PET-OMAD-S (machine-learned potential) run on BiSnCu in No. 186 (remark: without LO-TO splitting) finished: highest phonon wavenumber at q = 0 (without LO–TO splitting) = 163 1/cm
PBEsol run on Rb2AsCl5 in No. 107 (remark: without LO-TO splitting) finished: highest phonon wavenumber at q = 0 (without LO–TO splitting) = 375 1/cm